Computed values

BaLa₂PdPt₂ in #63 / r²SCAN+rVV10 / surface energy γ of the lowest-energy face in its most stable termination: 0.37 J m-2 / electron work function for the energetically most favorable surface orientation and termination: 1.94 eV
Zr₈Os₁₃Si₃ in #164, element: Si / r2SCAN meta-GGA / surface energy γ of the lowest-energy face in its most stable termination: 1.97 J m-2 / electron work function for the energetically most favorable surface orientation and termination: 4.18 eV / Si fraction of the lowest-energy surface in top view: 33 %
Y3Hf2N5 in P63/mmc / r2SCAN meta-GGA / surface energy γ of the lowest-energy face in its most stable termination: 1.62 J m-2 / electron work function for the energetically most favorable surface orientation and termination: 3.61 eV
CsLa₈Au₂Ge₂As₅Te₂ in #164 / r²SCAN+rVV10 / surface energy γ of the lowest-energy face in its most stable termination: 0.48 J m-2 / electron work function for the energetically most favorable surface orientation and termination: 0.93 eV
Ba₅Zr₄O₁₂ in #139 / DFT (PBEsol) / surface energy γ of the lowest-energy face in its most stable termination: 0.42 J m-2 / electron work function for the energetically most favorable surface orientation and termination: 2.49 eV
Ta₇PtB₈ in #47 / r2SCAN meta-GGA / surface energy γ of the lowest-energy face in its most stable termination: 2.29 J m-2 / Pt fraction of the lowest-energy surface in top view: 77 %
BaLaY₄O₈ in #31 / DFT (PBEsol) / surface energy γ of the lowest-energy face in its most stable termination: 0.63 J m-2 / electron work function for the energetically most favorable surface orientation and termination: 1.95 eV
BaCu₉Al₄ in #166 / r2SCAN meta-GGA / surface energy γ of the lowest-energy face in its most stable termination: 0.35 J m-2 / electron work function for the energetically most favorable surface orientation and termination: 2.80 eV